Calculated properties

- Sc2MgZnAl2O8 (Imm2): rigid-ion Morse (force field) shear modulus (VRH average) 79.33 GPa, Hill-averaged Young's modulus 208.5 GPa, maximum phonon frequency at Γ (simulation cell) 850.7 cm^-1, ΔH$_{mix}$ relative to ScZnAlO$_{4}$ (Imma) and ScMgAlO$_{4}$ (Imma) 0.096 meV atom⁻¹
- Cd2I3Cl (R-3m), sheet, 2 layers: PBE+D3(BJ) electron affinity χ 4.2 eV
- NiCuSe2S2 (P2/m): GGA-PBEsol V/N 17 Å3/atom
- orthorhombic RuVO$_{4}$ (100) (Cmmm), 9.8 Å thick: GGA-PBEsol DOS near E$_{F}$ (about ±0.2 eV) 0.543 states/eV per atom
- cubic CoNi (Fd$\bar{3}$m): r²SCAN magnetic moment 1.3 μB per atom [experiment: CoNi (Fm-3m): saturation moment per atom = 1.2 μB (extrapolated to 0 K and infinite field, magnetic induction)]
- AlN (Fm-3m), (001) surface, 6.1 Å film: r²SCAN electron affinity χ 1.3 eV [experiment: AlN (phase not stated): electron affinity = 1.9 eV (clean surface, approximate)]
- thenardite (sodium sulfate) (Fddd): HSE06+D3(BJ) calculated widest DOS gap near the Fermi level E$_{F}$ 7.108 eV, calculated HOMO-LUMO gap 7.108 eV
- tetragonal Cu$_{2}$ZnSnSe$_{4}$ (CZTSe) (I$\bar{4}$2m), I atom occupying a Se lattice site, substituted fraction x = 1/20: GGA-PBEsol (remark: doubtful) net magnetic moment of the simulation cell (spin only) 0.110 μB, highest spin moment of any atom 0.016 μB
- PtAu5 (C2/m), (100) surface, 7.1 Å film: EAM (force field) E$_{surf}$ 0.3 J/m^2
- trigonal Cd$_{2}$ZnSeTe$_{2}$ (11$\bar{2}$0) (P3m1), 8.8 Å thick: GGA-PBE ionization energy 5.3 eV
- Ge2PBr, Te substituting for Br in a sheet, 12.5% Te: GGA-PBE (remark: doubtful) workfunction 5.4 eV
- CoMn (R-3m), (10-10) surface, 4.9 Å film: GGA-PBE (remark: doubtful: it includes the strain energy of another functional's geometry) E$_{surf}$ 3.2 J/m^2